Computed values

compound; symmetry; system; functional; remark; result
c-Si; -; Te(Si)–Oᵢ; HSE; -; "E_b (> 0 is attractive) for Te(Si)²⁺ + Oᵢ⁰ ⇌ (Te(Si)–Oᵢ)²⁺ 0.13 eV; E_b (> 0 is attractive) for Te(Si)⁺ + Oᵢ⁰ ⇌ (Te(Si)–Oᵢ)⁺ 0.09 eV; E_b (> 0 is attractive) for Te(Si)⁰ + Oᵢ⁰ ⇌ (Te(Si)–Oᵢ)⁰ 0.04 eV"
ordered Hf₀.₅Zr₀.₅O₂; Pc; Al(Hf)–Ti(Hf), ordered alloy structure; HSE; Al_Hf–Ti_Hf can rearrange into a lower defect; "E_b (> 0 is attractive) for E_F = E_v + E_g/2 0.20 eV; E_b (> 0 is attractive) for n-type limit, E_F = E_c -0.15 eV; E_b (> 0 is attractive) for neutral pair from neutral constituents 0.22 eV"
2H-AlN; -; Sc(Al)–v(Al); PBE0; "Sc_Al–v_Al can rearrange into a lower defect; v_Al can rearrange into a lower defect"; "E_b (> 0 is attractive) for Sc(Al)⁰ + v(Al)⁺ ⇌ (Sc(Al)–v(Al))⁺ -0.04 eV; E_b (> 0 is attractive) for Sc(Al)⁰ + v(Al)⁰ ⇌ (Sc(Al)–v(Al))⁰ 0.05 eV; E_b (> 0 is attractive) for Sc(Al)⁰ + v(Al)⁻ ⇌ (Sc(Al)–v(Al))⁻ 0.29 eV; E_b (> 0 is attractive) for Sc(Al)⁰ + v(Al)²⁻ ⇌ (Sc(Al)–v(Al))²⁻ 0.25 eV; E_b (> 0 is attractive) for Sc(Al)⁰ + v(Al)³⁻ ⇌ (Sc(Al)–v(Al))³⁻ 0.33 eV"
monoclinic HfO₂; -; Ba(Hf)–Mg(Hf); HSE; "the host may rearrange around Ba_Hf–Mg_Hf(0); the host may rearrange around Ba_Hf(0)"; E_b (> 0 is attractive) for Ba(Hf)⁰ + Mg(Hf)⁰ ⇌ (Ba(Hf)–Mg(Hf))⁰ 1.66 eV